CCSD(T)//ωB97X-D3(BJ) predicts that dissociative electron attachment to gas-phase CHFBrI yielding CFBrI⁻ + H (remark: not checked against measurements) has a thermodynamic energy threshold E_thr at 0 K of 1.60 eV.